DFT results

HSE06 on r2SCAN geometries predicts that an O atom (bonded to 2 In, 1 Ga and 1 Zn; 2.70 Å from the defect) at an O vacancy holding two H (charge +2; as one H on metal and a hydroxyl; the missing O was bonded to 2 Ga and 1 Zn; nearest metals Ga at 2.0 Å, Zn at 2.1 Å, Ga at 2.5 Å, Ga at 3.1 Å and In at 3.4 Å) in amorphous-phase InGaZnO4 (remark: such values missed their lab check; a learned potential made the glass) has a C_Q(¹⁷O) of -2.94 MHz.